Calculated properties

1. TlVBr4 (C2/m): r2SCAN+U+rVV10 electron mass within layers 1.6 m_e, electron density of states mass 5.3 m_e, effective density of conduction states at 300 K 3e+20 per cm³, distance to the next conduction band of its spin 1.30 eV, distance to the conduction bottom of the other spin 1.48 eV, hole mass 2.7 m_e
2. C6H6IKO4S (P21/c): r2SCAN+rVV10 electron mass within layers 4.0 m_e, electron density of states mass 5.6 m_e, effective density of conduction states at 300 K 3.4e+20 per cm³, distance to the next conduction band 0.00 eV, hole mass 4.1 m_e, hole mass within layers 2.7 m_e
3. KOH·4H2O (P21/c): r2SCAN+rVV10 electron mass within layers 0.52 m_e, electron density of states mass 0.52 m_e, effective density of conduction states at 300 K 9.4e+18 per cm³, distance to the next conduction band 1.35 eV, hole mass 20 m_e, hole mass within layers 14 m_e
4. KNH2SeO3 (P21/c): r2SCAN+rVV10 electron mass within layers 0.61 m_e, electron density of states mass 0.58 m_e, effective density of conduction states at 300 K 1.1e+19 per cm³, distance to the next conduction band 1.15 eV, hole mass 15 m_e, hole mass within layers 14 m_e
5. LiNbI6 (C2/m): r2SCAN+rVV10 electron mass within layers 1.1 m_e, electron density of states mass 1.8 m_e, effective density of conduction states at 300 K 6.3e+19 per cm³, distance to the next conduction band 0.13 eV, hole mass 0.76 m_e, hole mass within layers 0.51 m_e
6. SbOF3 (Cmcm): r2SCAN+rVV10 electron mass within layers 0.45 m_e, electron density of states mass 0.56 m_e, effective density of conduction states at 300 K 1.1e+19 per cm³, distance to the next conduction band 4.87 eV, hole mass 2.1 m_e, hole mass within layers 1.4 m_e
7. ordered Hf0.5Zr0.5Se0.5S2.5 (Pm): r2SCAN+rVV10 electron mass within layers 0.39 m_e, electron density of states mass 1.7 m_e, effective density of conduction states at 300 K 5.4e+19 per cm³, distance to the next conduction band 0.29 eV, hole mass 0.80 m_e, hole mass within layers 0.57 m_e
8. PbHSe (P21/c): r2SCAN+rVV10 electron mass within layers 0.16 m_e, electron density of states mass 0.77 m_e, effective density of conduction states at 300 K 1.7e+19 per cm³, distance to the next conduction band 0.32 eV, hole mass 0.24 m_e, hole mass within layers 0.16 m_e